Task: estimate the hybrid DFT (HSE06) result for an O vacancy with added N near the interface of amorphous Al2O3 on amorphous InGaZnO4 (1.4 Å into the amorphous Al2O3 from interface 2) (remark: one site in one model; not checked against measurements).
Answer: binding energy (positive if bound) relative to a free N atom (charge +1 before and after) 4.26 eV and binding energy (positive if bound) relative to a free N atom (charge 0 before and after) 6.05 eV

Q: What does hybrid DFT (HSE06) give for an O vacancy with added N near the interface of amorphous SiO2 on amorphous InGaZnO4 (model 2) (6.6 Å into the amorphous InGaZnO4 from interface 1) (remark: one site in one model; a nearby site is lower; a lower state of another sort isn't counted; a lower structure may be missing; includes a wider rearrangement of the stack; an unsure charge correction; not checked against measurements)?
A: The binding energy (positive if bound) relative to a free N atom (Fermi level at the VBM of amorphous InGaZnO4) is 7.86 eV and the binding energy (positive if bound) relative to a free N atom (Fermi level at mid-gap of amorphous InGaZnO4) is 5.24 eV.